vdW stack of 5 MoS2 monolayers ordered AbA/BcB/AbA/BcB/AbA from the bottom up, sites labeled bottom to top, uppercase for anions and lowercase for cations / r²SCAN+rVV10 (remark: not checked against measurements) / V_5 − V_4 (mean electrostatic potential at each layer's atoms, layers numbered from the bottom) 45.4 mV / charge transfer (CT) in electrons from lower layer 4 to upper layer 5 -1.68 ×10¹² cm⁻²